Simulation summary

Crystal, Symmetry, System, Theory, Remark, ΔE_sub [eV]
SnGeSi10, "P3m1, trigonal", "In-on-Sn substitution (In_{Sn}), 1 out of 4", GAM, doubtful, 0.58
ordered Hg0.25Zn0.75Te, "R3m, rhombohedral", "Sb-on-Te substitution (Sb_{Te}) (site 4 of 4), 1 out of 16", HSE06, -, 1.78
Hg4Zn2Se3Te3, "P3m1, trigonal", "Cd-on-Zn substitution (Cd_{Zn}) (next to 4 Se), 1 out of 6", MACE-MPA-0 (machine-learned potential), -, -0.25
Sc3IrO6, "R-3, rhombohedral", "Y-on-Sc substitution (Y_{Sc}), 1 out of 12", PBEsol, -, 0.10
β-yttrium pyrosilicate, "C2/m, monoclinic", "Rh-on-Si substitution (Rh_{Si}), 1 out of 6", r²SCAN+rVV10, -, 9.59
ordered Cd0.75Hg0.25S0.75Se0.25, "Cm, monoclinic", "Au-on-Hg substitution (Au_{Hg}), 1 out of 4", r2SCAN, -, 1.40
Ir3Te8, R-3, "I substituting for Te (4-fold site), 1 in 32", vdW-DF2, doubtful: it includes the strain energy of another functional's geometry, 0.38
ferric arsenate (FeAsO4), "C2, monoclinic", "Co-on-Fe substitution (Co_{Fe}), 1 out of 4", PBEsol, -, 1.33
Sc3Ir2CoSn3, P-62m, "Zr substituting for Sc, 1 in 9", r2SCAN, -, 0.06
rutile germania, "P42/mnm, tetragonal", "Se-on-O substitution (Se_{O}), 1 out of 32", MACE-MPA-0 (machine-learned potential), doubtful, 6.03
chalcopyrite cadmium silicon phosphide, -, "Br-on-P substitution (Br_{P}), 1 out of 16", r2SCAN, -, 1.66
pyrite-type palladium diselenide, -, "Ta-on-Pd substitution (Ta_{Pd}), 1 out of 8", WC, doubtful: it includes the strain energy of another functional's geometry, -0.48